Calculated properties

r²SCAN gives a neutral zinc vacancy in orthorhombic YZrZn (Cmcm) (36-site supercell, all Δμ = 0 relative to the elemental phases) a defect formation energy of 1.45 eV.
PBEsol predicts that orthorhombic RhPtGe2 (Pmn2_1) has a bulk modulus K of 177 GPa.
HSE06 gives a (100) slab of Sr2Ni3 (≈8 Å thick, Sr → Eu substitution at the outermost Sr sites) (remark: doubtful: the cells may be in different spin or electronic states, so their differences needn't come from the stated change) a density of states N(E) averaged over approximately EF ± 0.2 eV of 0.304 states/eV per atom.
r²SCAN gives cadmium replacing copper in rhombohedral CuNO3 (R-3c) (on 1 of 8 sublattice sites) a computed max. energy gap near EF of 0.247 eV and a computed E_LUMO − E_HOMO of 0.000 eV.
r²SCAN+SOC gives orthorhombic Sc5Si2Te (Fmmm) a density of states N(E) averaged over approximately EF ± 0.4 eV of 1.133 states/eV per atom.
PBEsol gives a neutral carbon vacancy (site 2 of 2) in orthorhombic Zr4C3O (Cmmm) (periodic cell with 32 atoms) a density of states N(E) averaged over approximately EF ± 0.4 eV of 0.273 states/eV per atom.
r²SCAN gives trigonal Fe7GaAl4 (P-3m1) a density of states N(E) averaged over approximately EF ± 0.4 eV of 0.561 states/eV per atom, a spin polarization around the Fermi energy of -42.34 % and a max. atomic spin moment ms of 2.659 μB.
r²SCAN predicts that trigonal Ag3AlGa2S6 (P31m) has a Debye temperature from elastic wave velocities of 287.4 K.
PBEsol predicts that the (110) surface plane of tetragonal VCo8 (I4/mmm) (film thickness 15.7 Å) (remark: doubtful) has a density of states N(E) averaged over approximately EF ± 0.2 eV of 1.222 states/eV per atom, a spin polarization around the Fermi energy of -62.19 % and a max. atomic spin moment ms of 1.583 μB.
PBEsol gives aluminum replacing tin (site 4 of 6) in monoclinic Sn2GeSi (Pm) (on 1 of 12 sublattice sites) a density of states N(E) averaged over approximately EF ± 0.4 eV of 0.145 states/eV per atom.
r²SCAN predicts that zirconium replacing vanadium in tetragonal scheelite BiVO4 (on 1 of 4 sublattice sites) has a unit-cell parameter c of 11.40 angstrom, a mean dopant-site bond length (CN = 4) of 2.016 angstrom and a relative change in mean atomic volume of 1.717 %.
r²SCAN predicts that tetragonal Co5Pd (P4/mmm) (remark: doubtful: it includes the strain energy of another functional's geometry) has an E_form of 0.03 eV/atom.